Calculated properties

[r2SCAN+U] orthorhombic PuLa3O4Cl4 (Pmm2, no. 25): NN Pu–O separation = 2.34 Å, NN La–O separation = 2.38 Å, NN Pu–Cl separation = 3.15 Å, NN La–Cl separation = 3.16 Å
[r2SCAN] rhombohedral GaIn2Pd4Y (R-3m, no. 166): NN Pd–Ga separation = 2.49 Å, NN Pd–In separation = 2.73 Å, NN Y–Pd separation = 2.99 Å
[r2SCAN] trigonal AgIrCs2H6 (P-3m1, no. 164): NN Ir–H separation = 1.68 Å, NN Ag–H separation = 2.26 Å, NN Cs–H separation = 3.18 Å
[r2SCAN] hexagonal In3Au2AgCa3 (P-62m, no. 189): NN Ag–In separation = 2.86 Å, NN Au–In separation = 2.94 Å, NN Ca–Au separation = 3.12 Å